DFT results

With rev-vdW-DF2, we obtain for the reaction MoCp(CO)2(NO)* → MoCp(CO)(NO)* + CO* on Mo(110) precovered with 4.6 H per nm² (lateral cell area: 1.75 nm²) a dTS(Mo-C), breaking bond of 2.54 Å, a magnitude of the imaginary vibrational wavenumber at the saddle point, slab kept rigid of 33 cm-1, a Bader charge on the adsorbate in the transition state (net) of -2.64 e and a ΔE_ZPE‡ for the forward reaction of -0.03 eV.